[DFT-PBE] Na3HF2 (C2/m), (001) surface, 6.3 Å film: film thickness t from the outermost nuclear positions = 5.367 Å, minimum interatomic distance = 2.211 Å
[DFT-PBEsol] orthorhombic Li2HOI (Pnma, No. 62), (0 0 1) slab, 6.5 Å thick layer: film thickness t from the outermost nuclear positions = 5.356 Å, minimum interatomic distance = 0.973 Å
[DFT-PBE] tetragonal ordered Sr0.5Ba0.5H2 (P4/mmm, No. 123), (1 0 1) slab, 7.1 Å thick layer: film thickness t from the outermost nuclear positions = 5.138 Å, minimum interatomic distance = 2.490 Å
[DFT-PBE] MnTe2 (Pa-3), (001) surface, 13.4 Å film: film thickness t from the outermost nuclear positions = 11.87 Å, minimum interatomic distance = 2.671 Å
[DFT-PBEsol] tetragonal K2PtH4 (I4/mmm, No. 139), (1 0 0) slab, 14.2 Å thick layer: film thickness t from the outermost nuclear positions = 13.51 Å, minimum interatomic distance = 1.639 Å
[DFT-PBEsol] trigonal Te (P3121), (0001) surface, 7.9 Å film: film thickness t from the outermost nuclear positions = 5.586 Å
[DFT-PBE] stishovite (SiO2) (P42/mnm), (001) surface, 5.4 Å film (remark: doubtful): film thickness t from the outermost nuclear positions = 6.156 Å
[DFT-PBE] hexagonal ScH2Cl (P6/mmm, No. 191), (11-20) slab, 5.4 Å thick layer: film thickness t from the outermost nuclear positions = 4.497 Å, minimum interatomic distance = 1.907 Å
[DFT-PBEsol] alpha-magnesium hydride (P42/mnm, No. 136), (1 0 0) slab, 6.7 Å thick layer: film thickness t from the outermost nuclear positions = 6.444 Å, minimum interatomic distance = 1.885 Å
[DFT-PBEsol] Au (I4/mmm), (001) surface, 7.2 Å film: film thickness t from the outermost nuclear positions = 5.632 Å
[DFT-PBEsol] cotunnite-type calcium hydride, (0 1 0) slab, 7.1 Å thick layer: film thickness t from the outermost nuclear positions = 5.931 Å, minimum interatomic distance = 2.116 Å
[DFT-PBEsol] Na (P63/mmc), (0001) surface, 6.2 Å film: film thickness t from the outermost nuclear positions = 2.988 Å
[DFT-PBE] hcp Cd (P63/mmc), (10-11) surface, 11.9 Å film (remark: doubtful: the cells may differ in a second way, such as a distortion that only some of them made, so their differences needn't come from the stated change): film thickness t from the outermost nuclear positions = 10.49 Å
[DFT-PBEsol] tetragonal hafnium dihydride, (1 0 0) slab, 6.9 Å thick layer: film thickness t from the outermost nuclear positions = 5.364 Å, minimum interatomic distance = 1.919 Å
[DFT-PBEsol] fluorite-type lanthanum dihydride (Fm-3m, No. 225), (1 1 0) slab, 9.9 Å thick layer: film thickness t from the outermost nuclear positions = 7.825 Å, minimum interatomic distance = 2.288 Å
[DFT-PBE] cubic lutetium dihydride, (1 1 1) slab, 11.6 Å thick layer: film thickness t from the outermost nuclear positions = 10.39 Å, minimum interatomic distance = 2.093 Å
[DFT-PBE] rhombohedral ordered LiTa0.5Nb0.5O3 (R-3, No. 148), (11-20) slab, 10.4 Å thick layer: film thickness t from the outermost nuclear positions = 10.15 Å
[DFT (r2SCAN)] KH2N (P42/ncm), (100) surface, 5.0 Å film: film thickness t from the outermost nuclear positions = 4.915 Å, minimum interatomic distance = 1.026 Å
[DFT-PBE] tetragonal Li2PdH4 (I4/mmm, No. 139), (1 0 1) slab, 11.0 Å thick layer: film thickness t from the outermost nuclear positions = 9.206 Å, minimum interatomic distance = 1.643 Å
[DFT-PBEsol] orthorhombic ordered Si0.5Ge0.5O2 (C2221, No. 20), (1 1 0) slab, 10.0 Å thick layer (remark: doubtful): film thickness t from the outermost nuclear positions = 6.593 Å
[DFT-PBEsol] β-SbO2 (C2/c), (001) surface, 14.3 Å film: film thickness t from the outermost nuclear positions = 13.63 Å
[DFT-PBE] orthorhombic Zr2VCoH6 (Amm2, No. 38), (0 1 0) slab, 7.2 Å thick layer: film thickness t from the outermost nuclear positions = 5.780 Å, minimum interatomic distance = 1.591 Å
[DFT-PBE] monoclinic CaMgH4 (P21/m, No. 11), (1 0 0) slab, 11.5 Å thick layer: film thickness t from the outermost nuclear positions = 12.75 Å, minimum interatomic distance = 1.789 Å
[DFT-PBEsol] monoclinic La4N3H3 (P2/m, No. 10), (1 0 0) slab, 6.0 Å thick layer: film thickness t from the outermost nuclear positions = 4.128 Å, minimum interatomic distance = 2.178 Å